First-principles data

When the complex formed by a zinc-on-gallium substitution and a boron-on-gallium substitution in gallium(III) arsenide is calculated with r²SCAN, the E_rel (lowest found at r = 5.67 Å, q = -1, zero at the nearest pair) is 0.03 eV.